Calculated properties

reaction NiCl* → Ni* + Cl* on Ni-terminated δ-Ni2Si(100) (axes b < a < c); rev-vdW-DF2; TS Ni···Cl distance (bond cleavage): 3.02 angstrom; magnitude of the TS imaginary frequency with the slab atoms held fixed: 32 1/cm; q$_{ads}$(TS), net Bader charge: -0.53 e; ZPE(TS) − ZPE(reactant state): -0.01 eV